Q: What does r2SCAN+rVV10 give for a polar o-phase (Pca21) Hf0.5Zr0.5O2 (001) film with 3 layers of metal ions and vacuum on both sides (bare faces, alternately stacked Hf and Zr planes, polar direction parallel to c) (remark: not checked against measurements; it may have no barrier to the lower form; only metastable)?
A: The average nearest-neighbour bond length in cation plane 1 starting from the polarisation's positive face is 2.027 angstrom, the average nearest-neighbour bond length in cation plane 2 starting from the polarisation's positive face is 2.106 angstrom and the average nearest-neighbour bond length in cation plane 3 starting from the polarisation's positive face is 2.072 angstrom.

Task: estimate the r2SCAN+rVV10 result for a substrate-free ZrO2 film 8 cation layers thick, cut parallel to the (001) plane of the tetragonal P42/nmc crystal (indexed using lattice constants 3.6 × 3.6 × 5.2 Å, uncoated, variable-cell relaxation in plane, as-cut area basis) (remark: not checked against measurements; the film left that phase as it relaxed, and what it became depends on the search).
Answer: bond length averaged over cation layer 1 as counted from each of the two surfaces 2.074 angstrom, bond length averaged over cation layer 2 as counted from each of the two surfaces 2.126 angstrom, bond length averaged over cation layer 3 as counted from each of the two surfaces 2.141 angstrom and bond length averaged over cation layer 4 as counted from each of the two surfaces 2.140 angstrom

Task: estimate the r2SCAN+rVV10 result for a free-standing (011) film of 8 cation layers cut from polar orthorhombic (Pca21) HfO2 (polar axis c, in-plane lattice relaxed, with areas as cut, bare, faces named by its polarization as cut) (remark: not checked against measurements; the film left that phase as it relaxed, and what it became depends on the search).
Answer: average nearest-neighbour bond length in cation plane 1 starting from the polarisation's positive face 2.100 angstrom, average nearest-neighbour bond length in cation plane 2 starting from the polarisation's positive face 2.128 angstrom, average nearest-neighbour bond length in cation plane 3 starting from the polarisation's positive face 2.114 angstrom, average nearest-neighbour bond length in cation plane 4 starting from the polarisation's positive face 2.118 angstrom, average nearest-neighbour bond length in cation plane 5 starting from the polarisation's positive face 2.118 angstrom and average nearest-neighbour bond length in cation plane 6 starting from the polarisation's positive face 2.114 angstrom

Task: estimate the r2SCAN+rVV10 result for a self-standing CeO2(110) film of 8 cationic layers derived from the bulk Fm-3m fluorite structure (ε∥ = -2% (biaxial), no surface passivation) (remark: not checked against measurements).
Answer: bond length averaged over cation layer 1 as counted from each of the two surfaces 2.263 angstrom, bond length averaged over cation layer 2 as counted from each of the two surfaces 2.334 angstrom, bond length averaged over cation layer 3 as counted from each of the two surfaces 2.332 angstrom and bond length averaged over cation layer 4 as counted from each of the two surfaces 2.334 angstrom

Task: estimate the r2SCAN+rVV10 result for free-standing wz-ZnO(10-10) (bulk space group P6_3mc, thickness of 8 cation layers) (clean surface) (remark: not checked against measurements).
Answer: bond length averaged over cation layer 1 as counted from each of the two surfaces 1.923 angstrom, bond length averaged over cation layer 2 as counted from each of the two surfaces 1.969 angstrom, bond length averaged over cation layer 3 as counted from each of the two surfaces 1.969 angstrom and bond length averaged over cation layer 4 as counted from each of the two surfaces 1.970 angstrom

Task: estimate the r2SCAN+rVV10 result for I41/amd TiO2 (anatase) as a freestanding (001) slab 6 cation layers thick (double-sided adsorption, 6 HF per side per (2×2) cell of 57 Å²) (remark: not checked against measurements).
Answer: bond length averaged over cation layer 1 as counted from each of the two surfaces 1.906 angstrom, bond length averaged over cation layer 2 as counted from each of the two surfaces 1.946 angstrom and bond length averaged over cation layer 3 as counted from each of the two surfaces 1.945 angstrom